Simulation summary

crystal	case	theory	remark	Marcus barrier height for electron trapping at the defect with charge +1 [eV]	nonradiative hole capture barrier in the Marcus approximation, charge state 0 before capture [eV]
4H-SiC	defect pair of substitutional arsenic on the silicon site and substitutional phosphorus on the carbon site, on a hexagonal C lattice site and a quasi-cubic Si lattice site, total spin moment 1 μB in the +1 charge state and 0 μB in the 0 charge state	HISS	one charge is never the lowest (negative U); the same atoms are lower as another defect; such barriers missed their lab check, and real ones can be far lower	0.00	1.52